Crystal, Symmetry, System, Method, Result, lab value
Al2Ga10V9, "C2/m, no. 12", -, GGA-PBE, maximum atom-resolved spin moment 0.000 μB, -
Mn2SSe, "P4mm, no. 99", +1.5% biaxial (001) strain at constant perpendicular cell length, DFT-LDA, maximum atom-resolved spin moment 3.735 μB, -
Al2O6TiY, "I-42m, no. 121", constrained to the YLuAl2O6 lattice, r²SCAN, maximum atom-resolved spin moment 0.765 μB, -
F7Fe2Na2Rb, "I4/mmm, no. 139", -, PBE+U, maximum atom-resolved spin moment 3.760 μB, -
rutile F2Ni, -, +1.6% biaxial (001) strain at constant perpendicular cell length, r²SCAN, maximum atom-resolved spin moment 1.713 μB; strain energy 4.548 meV per atom; average of the two in-plane principal stresses (tension taken as positive) 3.964 GPa, "unstrained F2Ni (tetragonal, P42/mnm): ordered moment = 2 μB (for Ni, 23 K)"
FeNa4O3, "Cc, no. 9", [001] axis strained uniaxially by +2%, GGA-PBEsol, maximum atom-resolved spin moment 3.022 μB; strain energy 1.045 meV per atom; uniaxial stress σ (positive in tension) 1.117 GPa, -
LiMgCrF6, P321, -, PBE+U, maximum atom-resolved spin moment 2.920 μB, -
Ba2O6VY, "Fm-3m, no. 225", -, PBE+U, maximum atom-resolved spin moment 0.000 μB, -